Simulation summary

platinum bismuth antimonide PtBiSb (space group P2₁3, #198), neutral platinum-on-bismuth antisite defect, supercell size: 24 atoms, reference: pure elements by HSE06 (remark: doubtful: it includes the strain energy of another functional's geometry) → formation enthalpy 1.56 eV